DD-PBE0 on HSE06 geometries gives a complex of Fe incorporated on the Ga sublattice and Mg incorporated on the Ga sublattice (Fe_Ga–Mg_Ga) in beta-gallium sesquioxide (space group #12) (charge -1, spin 5/2, on the Ga site with 6 O at a mean 2.00 Å and the Ga site with 6 O at a mean 2.00 Å, about C1 symmetry, nucleus: Ga with 4 O at 1.81 to 1.87 Å, 3.26 Å from the atom with the most spin) (remark: the isotropic part lacks core polarization) an isotropic ⁶⁹Ga hyperfine coupling a of 9.54 MHz and an axial ⁶⁹Ga hyperfine coupling b (A∥ = a + 2b) of 1.02 MHz.

DFT-HSE06 predicts that Rh on Ga's site in wurtzite GaN (space group P63mc) (charge -1, spin 3/2, about C3v symmetry, nucleus: Ga with 4 N at 1.90 to 1.97 Å, 3.19 Å from the atom with the most spin, mean of 3 alike) (remark: the isotropic part lacks core polarization) has an isotropic ⁶⁹Ga hyperfine coupling a of 3.53 MHz and an axial ⁶⁹Ga hyperfine coupling b (A∥ = a + 2b) of -0.67 MHz.

DD-PBE0 on HSE06 geometries predicts that a complex of Ga on the As site and Zn incorporated on the Ga sublattice (Ga_As–Zn_Ga) in zinc blende gallium monoarsenide (charge 0, spin 1/2, about Cs symmetry, nucleus: Ga with 1 Ga at 2.40 Å and 3 As at 2.44 to 2.49 Å, 2.4 Å from the atom with the most spin) (remark: probably depends on the cell's size; rough, as it's sensitive to the k-mesh; the isotropic part lacks core polarization) has an isotropic ⁶⁹Ga hyperfine coupling a of -56.1 MHz and an axial ⁶⁹Ga hyperfine coupling b (A∥ = a + 2b) of -0.88 MHz.